Calculated properties

* Cd₂HgSeTeS [C2]: PBEsol+D3(BJ) directional harmonic mean hole mass ⟨1/m<sub>h</sub>*⟩⁻¹ 0.104 m_e, mixing enthalpy with respect to Imm2 Cd<sub>2</sub>HgSeTe<sub>2</sub> and Imm2 Cd<sub>2</sub>HgSeS<sub>2</sub> 2.850 meV/atom
* rhombohedral SmKSe<sub>2</sub> [R-3m, No. 166], pressurized to 1 GPa: SCAN+rVV10 DOS within ~0.2 eV of E<sub>F</sub> 0.583 states/eV per atom, avg. Fermi velocity v<sub>F</sub> 0.862 10⁵ m/s, electron spin polarization in an energy window around E<sub>F</sub> 100 %, max. atomic spin moment m<sub>s</sub> 5.085 μ_B
* trigonal CdKSbBr<sub>6</sub> [P312, No. 149]: r2SCAN heat of formation -1.2 eV per atom
* tetragonal Th<sub>4</sub>N<sub>4</sub>BrCl<sub>3</sub> [I4mm, No. 107]: r2SCAN unit-cell parameter a 5.787 Å, unit cell dimension c 14.35 Å, D<sub>calc</sub> 8.086 g/cm3, ⟨d<sub>NN</sub>⟩ 2.655 Å
* cubic GaSc<sub>3</sub>O [Pm-3m, No. 221]: PBEsol (remark: without LO-TO splitting) highest-frequency Γ mode without LO–TO splitting 532 cm^-1
* rhombohedral Sn<sub>6</sub>Au<sub>5</sub>Ni [R-3, No. 148]: r2SCAN+rVV10 DOS within ~0.4 eV of E<sub>F</sub> 0.355 states/eV per atom
* orthorhombic AlInAsSb [Pmm2, No. 25], +2.4% axial strain in the [010] direction: PBEsol ΔE vs. the undeformed cell 3.636 meV/atom, uniaxial stress (+ tensile, − compressive) 1.692 GPa
* Ca4PdZn [P4/mmm]: PBEsol room-temperature resistivity 17 μΩ·cm
* tetragonal AlNaO<sub>2</sub> [I-42d, No. 122]: mBEEF atomic volume 12 Å3/atom
* rhombohedral Ag<sub>3</sub>Pd<sub>2</sub> [R-3m, No. 166]: PBEsol stiffness matrix element C33 245.7 GPa, stiffness matrix element C44 40.58 GPa, VRH Poisson's ratio 0.354, longitudinal sound speed in the polycrystalline material 4.357 km/s, isotropic aggregate V<sub>S</sub> 2.070 km/s, Debye temperature (elastic) 276.9 K
* PbAl2ZrO6 [P-3m1]: r2SCAN heat of formation -2.8 eV per atom
* ScTi [P-6m2], 1 + 1 superlattice: SevenNet-l3i5 (machine-learned potential) heat of formation 0.1 eV per atom
* MgYZnGa [F-43m]: PET-MAD-S 1.6 (machine-learned potential) G<sub>VRH</sub> 27.05 GPa, isotropic Young's modulus in the Voigt–Reuss–Hill (VRH) scheme 70.74 GPa, stiffness matrix element C11 96.84 GPa, stiffness matrix element C12 43.39 GPa, stiffness matrix element C44 27.28 GPa, VRH Poisson's ratio 0.307
* orthorhombic HfTi<sub>3</sub>C<sub>2</sub>N<sub>2</sub> [Cmmm, No. 65]: r2SCAN calculated bandgap energy 0.0 eV
* orthorhombic SnTiO<sub>4</sub> [Pmma, No. 51], superlattice period 2 + 2: rigid-ion Morse (force field) atomic volume 12 Å3/atom
* cubic NiV [Pm-3m, No. 221]: PET-OMat-S (machine-learned potential) (remark: without LO-TO splitting) highest-frequency Γ mode without LO–TO splitting 179 cm^-1
* orthorhombic TaBe [Cmcm, No. 63], keeping the BeZr lattice: HSE06 calculated bandgap energy 0.0 eV
* Cd2Zn2STe3 [Pm]: PBEsol heat of formation -0.4 eV per atom
* tetragonal Mo<sub>3</sub>Ta<sub>2</sub>Ti [P4/mmm, No. 123]: PET-OMAD-S (machine-learned potential) (remark: without LO-TO splitting) highest-frequency Γ mode without LO–TO splitting 267 cm^-1
* orthorhombic Ba<sub>4</sub>Se<sub>2</sub>STe [Pmmm, No. 47]: rev-vdW-DF2 atomic volume 38 Å3/atom
* KRbNaInF6 [F-43m]: HSE06 (remark: doubtful: the cell and its end members may not have kept one structure) mixing enthalpy with respect to Fm-3m Rb<sub>2</sub>NaInF<sub>6</sub> and Fm-3m K<sub>2</sub>NaInF<sub>6</sub> 0.893 meV/atom
* monoclinic RhNaRb<sub>2</sub>I<sub>4</sub>Br<sub>2</sub> [C2/m, No. 12], pressurized to 1 GPa: HSE06 calculated bandgap energy 2.1 eV
* rhombohedral Y<sub>4</sub>Sr<sub>3</sub>O<sub>9</sub> [R3, No. 146]: r2SCAN heat of formation -3.5 eV per atom
* tetragonal Al<sub>3</sub>Ni<sub>2</sub>Mn [P4/mmm, No. 123]: SOGGA atomic volume 12 Å3/atom